Computed values

Calculations on La2Ni3GaSn4 (P-4m2) with r²SCAN yield a product of resistivity and electron mean free path along the least favourable axis of 39.6 ×10⁻¹⁶ Ω m².
Calculations on tetragonal Ca₆AgIn₂ (P4₂/mnm) with r²SCAN yield a compression modulus of 30 GPa.
Calculations on tetragonal HfRh₅Si (P4/mmm) with r²SCAN yield an imaginary part of the interband dielectric function at 0.5 eV of 97, an imaginary part of the interband dielectric function at 0.75 eV of 53, an imaginary part of the interband dielectric function at 1 eV of 40, an imaginary part of the interband dielectric function at 1.25 eV of 32, an imaginary part of the interband dielectric function at 1.5 eV of 26 and an imaginary part of the interband dielectric function at 2 eV of 18.
Calculations on orthorhombic CuRh₂O₆ (Pmn2₁) with r²SCAN yield a hole effective mass along the c axis of 4.0 m₀, a m*_h,b of 4.8 m₀ and a hole effective mass along a of 4.8 m₀.
With r²SCAN, we obtain for CaAl2Si2 (P63/mmc) a R(450 nm) of 50 %, a R(550 nm) of 45 %, a R(633 nm) of 42 % and a R(650 nm) of 41 %.
With r²SCAN+SOC, we obtain for rhombohedral Rb₅K₃H₈ (R3̄m) a valence-band spin splitting of 0.00 meV, a valence-band spin-splitting coefficient α of 0.00 eV Å, a conduction-band spin splitting Δ_c of 0.00 meV and a k-linear conduction-band spin-splitting coefficient of 0.00 eV Å.
Calculations on MgO with r²SCAN yield a compression modulus of 167 GPa. When it is measured, the bulk modulus is 160 GPa (periclase, isothermal).
Calculations on tetragonal VW₇ (P4/mmm) with r²SCAN yield a perceptual lightness L* of 79, an a* of 2, a b* value of 3 and a CIE 1976 a,b chroma of 3.
Calculations on orthorhombic BaSn₄Te₅ (Immm) with r²SCAN+rVV10 yield a splitting of the top two valence bands of 0.53 eV.
Calculations on PtSn5 (I4/mcm) with r²SCAN yield a calculated VBM–CBM gap of 0.0 eV.
With r²SCAN, we obtain for ζ-V₄C₃ a 3d orbital population per V atom (occupied states) of 3.8, a V 3d-band center vs. E_F (occupied states) of -2.88 eV, a 2p orbital population per C atom (occupied states) of 3.3 and a C 2p-band center vs. E_F (occupied states) of -4.47 eV.
With r²SCAN+U+rVV10, we obtain for monoclinic FeC₆O₄Cl₂·3H₂O (C2/c) a N_v at room temperature of 5.1e+20 cm⁻³, an energy offset ΔE to the next same-spin valence band of 0.00 eV and an energy spacing ΔE between the α- and β-spin valence-band tops of 0.61 eV.